Simulation summary

Compound, System, Functional, Cell length a [Å], ⟨d_NN⟩ [Å], Distance between the outermost atomic planes [Å], Mean interatomic distance between sulfur and its 3 nearest neighbouring atoms [Å]
HfS2, sheet, DFT-LDA, 3.576, 2.516, 2.877, 2.516